Ba2TmNbO6 (Fm-3m)
functional: r2SCAN+rVV10
bulk modulus: 160 GPa